Calculations on the isolated neutral Y–Tl diatomic system (lowest electronic state found, relative to the separate atoms) with scalar-relativistic PBE0 (remark: not checked against measurements) yield an interaction energy ΔE<sub>int</sub> at 0.35 Å of 10657.3 eV, an interaction energy ΔE<sub>int</sub> at 0.4 Å of 7347.5 eV, an interaction energy ΔE<sub>int</sub> at 0.45 Å of 5150.0 eV, an interaction energy ΔE<sub>int</sub> at 0.5 Å of 3673.1 eV, an interaction energy ΔE<sub>int</sub> at 0.6 Å of 2011.3 eV and an interaction energy ΔE<sub>int</sub> at 0.7 Å of 1182.6 eV.
Calculations on the isolated neutral Tc–In diatomic system (lowest electronic state found, relative to the separate atoms) with scalar-relativistic Hartree-Fock (remark: not checked against measurements) yield an interaction energy ΔE<sub>int</sub> at 0.35 Å of 8354.8 eV, an interaction energy ΔE<sub>int</sub> at 0.4 Å of 5727.6 eV, an interaction energy ΔE<sub>int</sub> at 0.45 Å of 4099.4 eV, an interaction energy ΔE<sub>int</sub> at 0.5 Å of 3038.5 eV, an interaction energy ΔE<sub>int</sub> at 0.6 Å of 1746.9 eV and an interaction energy ΔE<sub>int</sub> at 0.7 Å of 1014.3 eV.
Calculations on the isolated neutral Ar–Sn diatomic system (lowest electronic state found, relative to the separate atoms) with scalar-relativistic LDA (remark: not checked against measurements) yield an interaction energy ΔE<sub>int</sub> at 2 Å of 2.864 eV, an interaction energy ΔE<sub>int</sub> at 2.2 Å of 1.099 eV, an interaction energy ΔE<sub>int</sub> at 2.4 Å of 0.299 eV, an interaction energy ΔE<sub>int</sub> at 2.6 Å of -0.040 eV, an interaction energy ΔE<sub>int</sub> at 2.8 Å of -0.160 eV and an interaction energy ΔE<sub>int</sub> at 3 Å of -0.180 eV.
Calculations on the isolated neutral Tc–Ta diatomic system (lowest electronic state found, relative to the separate atoms) with scalar-relativistic Hartree-Fock (remark: not checked against measurements) yield an interaction energy ΔE<sub>int</sub> at 0.8 Å of 617.1 eV, an interaction energy ΔE<sub>int</sub> at 0.9 Å of 363.5 eV and an interaction energy ΔE<sub>int</sub> at 1 Å of 216.2 eV.
Calculations on the isolated neutral Ne–V diatomic system (lowest electronic state found, relative to the separate atoms) with scalar-relativistic r2SCAN (remark: not checked against measurements) yield an interaction energy ΔE<sub>int</sub> at 0.125 Å of 11302.6 eV, an interaction energy ΔE<sub>int</sub> at 0.15 Å of 8219.0 eV, an interaction energy ΔE<sub>int</sub> at 0.2 Å of 4707.0 eV, an interaction energy ΔE<sub>int</sub> at 0.25 Å of 2931.7 eV, an interaction energy ΔE<sub>int</sub> at 0.3 Å of 1963.1 eV and an interaction energy ΔE<sub>int</sub> at 0.35 Å of 1389.4 eV.
With scalar-relativistic r2SCAN, we obtain for the isolated neutral I–W diatomic system (lowest electronic state found, relative to the separate atoms) (remark: not checked against measurements) an interaction energy ΔE<sub>int</sub> at 0.9 Å of 483.9 eV, an interaction energy ΔE<sub>int</sub> at 1 Å of 310.5 eV and an interaction energy ΔE<sub>int</sub> at 1.1 Å of 202.7 eV.
Calculations on the isolated neutral V–Pb diatomic system (lowest electronic state found, relative to the separate atoms) with scalar-relativistic MP2 (remark: not checked against measurements) yield an interaction energy ΔE<sub>int</sub> at 0.45 Å of 3380.2 eV, an interaction energy ΔE<sub>int</sub> at 0.5 Å of 2462.1 eV, an interaction energy ΔE<sub>int</sub> at 0.6 Å of 1364.0 eV, an interaction energy ΔE<sub>int</sub> at 0.7 Å of 777.1 eV, an interaction energy ΔE<sub>int</sub> at 0.8 Å of 464.3 eV and an interaction energy ΔE<sub>int</sub> at 0.9 Å of 290.8 eV.
Calculations on the isolated neutral N–Mn diatomic system (lowest electronic state found, relative to the separate atoms) with scalar-relativistic PBE0 (remark: not checked against measurements) yield an interaction energy ΔE<sub>int</sub> at 0.9 Å of 30.02 eV, an interaction energy ΔE<sub>int</sub> at 1 Å of 15.67 eV, an interaction energy ΔE<sub>int</sub> at 1.1 Å of 7.391 eV, an interaction energy ΔE<sub>int</sub> at 1.2 Å of 2.649 eV, an interaction energy ΔE<sub>int</sub> at 1.3 Å of 0.142 eV and an interaction energy ΔE<sub>int</sub> at 1.4 Å of -1.178 eV.
With scalar-relativistic PBE0, we obtain for the isolated neutral Be–Ge diatomic system (lowest electronic state found, relative to the separate atoms) (remark: not checked against measurements) an interaction energy ΔE<sub>int</sub> at 0.35 Å of 736.7 eV, an interaction energy ΔE<sub>int</sub> at 0.4 Å of 537.1 eV, an interaction energy ΔE<sub>int</sub> at 0.45 Å of 398.8 eV, an interaction energy ΔE<sub>int</sub> at 0.5 Å of 297.5 eV, an interaction energy ΔE<sub>int</sub> at 0.6 Å of 168.2 eV and an interaction energy ΔE<sub>int</sub> at 0.7 Å of 99.45 eV.
Calculations on an isolated pair of neutral Nb and Os atoms (lowest electronic state found, relative to the separate atoms) with scalar-relativistic r2SCAN (remark: not checked against measurements) yield an interaction energy ΔE<sub>int</sub> at 0.35 Å of 10444.2 eV, an interaction energy ΔE<sub>int</sub> at 0.4 Å of 7168.2 eV, an interaction energy ΔE<sub>int</sub> at 0.45 Å of 5013.2 eV, an interaction energy ΔE<sub>int</sub> at 0.5 Å of 3536.3 eV, an interaction energy ΔE<sub>int</sub> at 0.6 Å of 1883.6 eV and an interaction energy ΔE<sub>int</sub> at 0.7 Å of 1079.8 eV.
With scalar-relativistic PBE0, we obtain for the isolated neutral Be–Nb diatomic system (lowest electronic state found, relative to the separate atoms) (remark: not checked against measurements) an interaction energy ΔE<sub>int</sub> at 0.35 Å of 1007.9 eV, an interaction energy ΔE<sub>int</sub> at 0.4 Å of 714.9 eV, an interaction energy ΔE<sub>int</sub> at 0.45 Å of 517.6 eV, an interaction energy ΔE<sub>int</sub> at 0.5 Å of 383.0 eV, an interaction energy ΔE<sub>int</sub> at 0.6 Å of 222.6 eV and an interaction energy ΔE<sub>int</sub> at 0.7 Å of 136.4 eV.
With scalar-relativistic ωB97M-V, we obtain for the isolated neutral B–Ca diatomic system (lowest electronic state found, relative to the separate atoms) (remark: not checked against measurements) an interaction energy ΔE<sub>int</sub> at 0.8 Å of 68.98 eV, an interaction energy ΔE<sub>int</sub> at 0.9 Å of 42.18 eV, an interaction energy ΔE<sub>int</sub> at 1 Å of 26.34 eV, an interaction energy ΔE<sub>int</sub> at 1.1 Å of 17.05 eV, an interaction energy ΔE<sub>int</sub> at 1.2 Å of 11.57 eV and an interaction energy ΔE<sub>int</sub> at 1.3 Å of 8.197 eV.
Calculations on an isolated pair of neutral Sc and Cu atoms (lowest electronic state found, relative to the separate atoms) with scalar-relativistic ωB97M-V (remark: not checked against measurements) yield an interaction energy ΔE<sub>int</sub> at 1.8 Å of 1.461 eV, an interaction energy ΔE<sub>int</sub> at 2 Å of -0.078 eV and an interaction energy ΔE<sub>int</sub> at 2.2 Å of -0.879 eV.
With scalar-relativistic LDA, we obtain for the isolated neutral Si–Y diatomic system (lowest electronic state found, relative to the separate atoms) (remark: not checked against measurements) an interaction energy ΔE<sub>int</sub> at 0.2 Å of 10153.3 eV, an interaction energy ΔE<sub>int</sub> at 0.25 Å of 6246.6 eV, an interaction energy ΔE<sub>int</sub> at 0.3 Å of 4065.0 eV, an interaction energy ΔE<sub>int</sub> at 0.35 Å of 2791.1 eV, an interaction energy ΔE<sub>int</sub> at 0.4 Å of 2006.4 eV and an interaction energy ΔE<sub>int</sub> at 0.45 Å of 1481.8 eV.
Calculations on an isolated neutral Ar–Ar atom pair (lowest electronic state found, relative to the separate atoms) with scalar-relativistic PBE0 (remark: the same calculation in r2SCAN missed its lab check on noble gases' repulsion below 80 eV) yield an interaction energy ΔE<sub>int</sub> at 0.45 Å of 1031.9 eV, an interaction energy ΔE<sub>int</sub> at 0.5 Å of 781.9 eV, an interaction energy ΔE<sub>int</sub> at 0.6 Å of 483.1 eV, an interaction energy ΔE<sub>int</sub> at 0.7 Å of 321.7 eV, an interaction energy ΔE<sub>int</sub> at 0.8 Å of 215.7 eV and an interaction energy ΔE<sub>int</sub> at 0.9 Å of 142.6 eV.
Calculations on the isolated neutral Sc–Pt diatomic system (lowest electronic state found, relative to the separate atoms) with scalar-relativistic MP2 (remark: not checked against measurements; lacks spin-orbit coupling, which matters here) yield an interaction energy ΔE<sub>int</sub> at 1 Å of 141.9 eV, an interaction energy ΔE<sub>int</sub> at 1.1 Å of 85.96 eV, an interaction energy ΔE<sub>int</sub> at 1.2 Å of 51.22 eV, an interaction energy ΔE<sub>int</sub> at 1.3 Å of 29.42 eV and an interaction energy ΔE<sub>int</sub> at 2 Å of -5.600 eV.